[r²SCAN+rVV10] freestanding Hf0.5Zr0.5O2 membrane with (011) faces and 8 cation layers, derived from the antipolar orthorhombic Pbca polymorph, clean slab, Hf and Zr on alternating planes, indexed to a 10.0 × 5.2 × 5.1 Å bulk cell (remark: this method missed its lab check): change from the bulk in the spacing between cation layers 1 and 2 (counted from the face with the higher vacuum level) = -10.7 %, change from the bulk in the spacing between cation layers 2 and 3 (counted from the face with the higher vacuum level) = 3.7 %, change from the bulk in the spacing between cation layers 3 and 4 (counted from the face with the higher vacuum level) = -0.3 %, change from the bulk in the spacing between cation layers 4 and 5 (counted from the face with the higher vacuum level) = 0.3 %, change from the bulk in the spacing between cation layers 5 and 6 (counted from the face with the higher vacuum level) = -0.5 %, change from the bulk in the spacing between cation layers 6 and 7 (counted from the face with the higher vacuum level) = 3.4 %